tetragonal CuHf₂Bi₃ in P4̄m2, As-on-Bi substitution (8-fold site), 1/12 substitution by DFT-LDA => near-Fermi-level density of states (DOS, window half-width ≈ 0.4 eV) 0.587 states/eV per atom
tetragonal BaMg₂Au₂ in I4/mmm by BLYP => near-Fermi-level density of states (DOS, window half-width ≈ 0.4 eV) 0.497 states/eV per atom
monoclinic Pt₅Cu₇ in C2/m by DFT (PBEsol) => near-Fermi-level density of states (DOS, window half-width ≈ 0.4 eV) 0.681 states/eV per atom
tetragonal Hf₂WGa₂ in P4/mbm by DFT (r2SCAN) => near-Fermi-level density of states (DOS, window half-width ≈ 0.4 eV) 0.514 states/eV per atom
monoclinic Ag₅Te₂S in C2/c by DFT (r2SCAN) => near-Fermi-level density of states (DOS, window half-width ≈ 0.4 eV) 0.394 states/eV per atom
hexagonal Co₄Ni₃ in P6₃/m, neutral Ni monovacancy, supercell of 28 atoms by SOGGA => near-Fermi-level density of states (DOS, window half-width ≈ 0.4 eV) 1.089 states/eV per atom, spin polarization near the Fermi level -66.02 %, highest spin magnetic moment among all atomic sites 1.720 μB
cubic Mg₃Ni₂Ga in Fd3̄m, neutral Ga monovacancy, supercell of 24 atoms by DFT-LDA => near-Fermi-level density of states (DOS, window half-width ≈ 0.4 eV) 0.535 states/eV per atom
cubic CdPd₃O₄ in Pm3̄n, neutral Cd monovacancy, supercell of 32 atoms by r²SCAN+rVV10 => near-Fermi-level density of states (DOS, window half-width ≈ 0.4 eV) 0.258 states/eV per atom
V5Mo4 in I4/mmm, neutral Mo-on-V antisite (next to 4 Mo and 4 V), 27-atom cell by DFT (PBEsol) => near-Fermi-level density of states (DOS, window half-width ≈ 0.4 eV) 0.824 states/eV per atom
trigonal Ga₃AlN₃P in P3m1, neutral Ga monovacancy (site 4 of 6), supercell of 48 atoms by r²SCAN+D4 => near-Fermi-level density of states (DOS, window half-width ≈ 0.4 eV) 0.165 states/eV per atom
tetragonal Zr₁₂AgAl₃ in P4/mmm by DFT (PBEsol) => near-Fermi-level density of states (DOS, window half-width ≈ 0.4 eV) 0.910 states/eV per atom
tetragonal AuCu₃ in I4/mmm by DFT (PBEsol) => near-Fermi-level density of states (DOS, window half-width ≈ 0.4 eV) 0.297 states/eV per atom
Nb2CrFe3 in R-3m by DFT (PBEsol) => near-Fermi-level density of states (DOS, window half-width ≈ 0.4 eV) 1.333 states/eV per atom
rhombohedral Zr₄CuC₂N in R3̄m, neutral antisite N on the C sublattice, supercell of 32 atoms by DFT (PBEsol) (remark: doubtful: the cells may differ in a second way, such as a distortion that only some of them made, so their differences needn't come from the stated change) => near-Fermi-level density of states (DOS, window half-width ≈ 0.4 eV) 0.489 states/eV per atom
cubic Mg₄LaY in F4̄3m, In-on-Mg substitution, 1/32 substitution by MS1 => near-Fermi-level density of states (DOS, window half-width ≈ 0.4 eV) 0.950 states/eV per atom
Y2Ir4CoSi3 in P-4m2 by DFT (r2SCAN) => near-Fermi-level density of states (DOS, window half-width ≈ 0.4 eV) 0.464 states/eV per atom, spin polarization near the Fermi level -3.31 %, highest spin magnetic moment among all atomic sites 2.025 μB
trigonal Ti₁₅RhAl₈C₈ in P3m1 by SCAN => near-Fermi-level density of states (DOS, window half-width ≈ 0.4 eV) 0.449 states/eV per atom
PtPd2Ni5Si4 in Pm, As substituting for Si (next to 5 Ni, 2 Pd and 2 Pt), 1 in 8 by optB86b-vdW => near-Fermi-level density of states (DOS, window half-width ≈ 0.4 eV) 0.257 states/eV per atom
TaMo3S7Te in P3m1, neutral S vacancy (site 1 of 7), 36-atom cell by rMS-RPBEl => near-Fermi-level density of states (DOS, window half-width ≈ 0.4 eV) 0.141 states/eV per atom
rhombohedral V₂Ti₂MoC₅ in R3m, neutral antisite Ti on the vanadium sublattice (site 2 of 2), supercell of 40 atoms by r²SCAN+SOC (remark: doubtful: the cells may differ in a second way, such as a distortion that only some of them made, so their differences needn't come from the stated change) => near-Fermi-level density of states (DOS, window half-width ≈ 0.4 eV) 0.361 states/eV per atom
monoclinic RhPd₃Ge₄ in Pm, neutral native Pd interstitial, supercell of 32 atoms by DFT (PBEsol) => near-Fermi-level density of states (DOS, window half-width ≈ 0.4 eV) 0.272 states/eV per atom
1T-PdTe₂, Be-on-Pd substitution, 1/9 substitution by hybrid DFT (HSE06) => near-Fermi-level density of states (DOS, window half-width ≈ 0.4 eV) 0.350 states/eV per atom
tetragonal Au₄Cu₄Ge in I4/mmm, In-on-Au substitution, 1/12 substitution by hybrid DFT (HSE06) => near-Fermi-level density of states (DOS, window half-width ≈ 0.4 eV) 0.240 states/eV per atom
orthorhombic ScRhSi₃ in Cmmm, Pt-on-Rh substitution, x_Pt = 10% by DFT (PBEsol) => near-Fermi-level density of states (DOS, window half-width ≈ 0.4 eV) 0.435 states/eV per atom